First-principles data

LDA run on ZrTiSi2 (space group P21/m) finished: density of states within about 0.4 eV of the Fermi level = 0.368 states/eV per atom
PET-OMat-S (machine-learned potential) run on GeScSbSe4 (space group R3m) (remark: doubtful: it includes the strain energy of another functional's geometry) finished: formation energy = -0.40 eV per atom